DFT results

We ran HSE06-D3(BJ)//r2SCAN+rVV10 on the etch step (*O)3Si(OCH3) + HF(g) + NH3(g) → (*O)2SiF(OCH3) + *OH + NH3(g) (HF breaking the Si-O back bond, with NH3 as the proton's relay) on α-cristobalite SiO2(101) with 4.9 OCH3 per nm² (simulation box with 1.63 nm² in-plane area) (remark: not checked against measurements) and found that its total binding energy of the two coadsorbed reactants relative to the free molecules and surface (negative if bound) is -1.05 eV, its energy of the separated products relative to the separated reactants is 0.50 eV, its ΔE_rxn (separated reactants → separated products, best site found) is -0.27 eV and its final-state energy relative to the separated reactants (products still adsorbed) is -0.03 eV.

When the etch step (*Ge)(*GeH)Ge(OH)2 + H2O(g) + H2O(g) → (*GeH)Ge(OH)3 + *GeH + H2O(g) (H2O breaking the Ge-Ge back bond, with a second H2O as the proton's relay; once the site has reacted with 1 H2O) on Ge(110):H (1 H per top Ge) (simulation box with 1.36 nm² in-plane area) is calculated with r2SCAN+rVV10 (remark: not checked against measurements), the total binding energy of the two coadsorbed reactants relative to the free molecules and surface (negative if bound) is -1.05 eV, the energy of the separated products relative to the separated reactants is -0.41 eV, the final-state energy relative to the separated reactants (products still adsorbed) is -0.68 eV and the E_des of the gaseous product is 0.27 eV.

When the etch step (*N)2(*NH)SiF + HF(g) + H2O(g) → (*N)(*NH)SiF2 + *NH + H2O(g) (HF breaking the Si-N back bond (to *N), with H2O as the proton's relay) on β-Si3N4(0001) surface with 6.0 F atoms and 6.0 NH groups per nm² (simulation box with 1.50 nm² in-plane area) is calculated with HSE06-D3(BJ)//r2SCAN+rVV10 (remark: not checked against measurements), the total binding energy of the two coadsorbed reactants relative to the free molecules and surface (negative if bound) is -0.90 eV, the energy of the separated products relative to the separated reactants is 0.20 eV, the ΔE_rxn (separated reactants → separated products, best site found) is -0.14 eV and the final-state energy relative to the separated reactants (products still adsorbed) is -0.22 eV.

We ran rev-vdW-DF2//r2SCAN+rVV10 on the etch step *TiCl + *O + HF(g) + H2O(g) → *TiCl-F + *O-H + H2O(g) (HF splitting its H-F bond over TiCl and O, with H2O as the proton's relay) on chlorinated rutile TiO2(110), with 2.6 terminal Cl and 2.6 bridging Cl per nm² (1.15 nm² cell) (remark: not checked against measurements; includes the strain of a crowded layer; sensitive to the slab's thickness) and found that its total binding energy of the two co-adsorbed molecules before reaction (negative if bound) is -1.82 eV.